First-principles data

When the reaction Ti(CH3)2Cp2* + H* → Ti(CH3)Cp2* + CH4* on Si-terminated C54-TiSi2(111) is calculated with r2SCAN+rVV10//rev-vdW-DF2 (remark: this method puts whole depositions too far uphill), the reaction energy relative to isolated adsorbed species, without coadsorbate interactions is -0.94 eV.
When the reaction BH3* + Br* → BH2* + HBr* on Mo(321) is calculated with rev-vdW-DF2 (remark: not checked against measurements), the reaction energy relative to isolated adsorbed species, without coadsorbate interactions is 2.09 eV.
We ran RPBE//rev-vdW-DF2 on scission of AlBr2I* into AlBrI* and Br* on γ-TiAl(110) terminated by Al (remark: this method puts whole depositions too far uphill) and found that its reaction energy relative to isolated adsorbed species, without coadsorbate interactions is -0.05 eV.
We ran ωB97M-V//r2SCAN+rVV10 on the reaction O-SiMe3* + H2O → O-H* + SiMe3(OH) (inhibitor's displacement; following O-H* + SiMe3(NMe2) → O-SiMe3* + HNMe2; the grafted Si is bonded to one O of the surface) on hydroxyl-terminated α-Al2O3(0001), 15.3 bridging OH per nm² (1.37 nm² cell) (remark: not checked against measurements; other bonds change too) and found that its reaction energy with both reactants and products at infinite separation is 0.24 eV, its energy of the adsorbed products relative to the separated reactants, before desorption is -0.61 eV and its energy required to desorb the gaseous product is 0.85 eV.
We ran RPBE//rev-vdW-DF2 on CH2C(C)O* → CH2* + CCO* on Ru(0001) (remark: not checked against measurements) and found that its reaction energy relative to isolated adsorbed species, without coadsorbate interactions is -0.49 eV.
When the elementary step CH3CH(CH3)NCCHNC(C)CH3* → CH3CH(CH3)NCCHN* + CH3CC* on CoAl(110) with mixed Al/Co termination is calculated with RPBE//rev-vdW-DF2 (remark: not checked against measurements), the reaction energy relative to isolated adsorbed species, without coadsorbate interactions is -0.12 eV.
When the surface reaction CNH2* → CNH* + H* on the Ni-terminated δ-Ni2Si(100) surface (axes b < a < c) is calculated with r2SCAN+rVV10//rev-vdW-DF2 (remark: not checked against measurements), the reaction energy relative to isolated adsorbed species, without coadsorbate interactions is -0.17 eV.
When CH3N(CH)CH2* → CH3N(CH)CH* + H* on Ir(111) is calculated with rev-vdW-DF2 (remark: not checked against measurements), the reaction energy relative to isolated adsorbed species, without coadsorbate interactions is -0.15 eV.